Computed values

(0001) surface of α-quartz SiO2 bearing 9.7 geminal silanols per nm², one impact of a neutral 25 eV Ar atom, at normal incidence, lateral offsets 1.53 Å from O at the top and 1.77 Å from H 0.1 Å down from the top, surface at 0 K | r2SCAN molecular dynamics (remark: one trajectory, not a mean) | maximum depth d_max of Ar below the topmost host atom (negative above it): 1.00 Å | shortest distance reached between the projectile and any hydrogen atom: 1.81 Å | shortest distance reached between the projectile and any oxygen atom: 1.75 Å | shortest distance reached between the projectile and any silicon atom: 1.92 Å